According to r2SCAN, the arsenic–oxygen pair, where arsenic replaces silicon and oxygen is displaced from the center of a vacant nickel site, in NiSi in Pnma (isostructural with MnP, 96 atomic sites per supercell) has a pair separation r(As–O) for the most stable structure identified of 2.91 angstrom.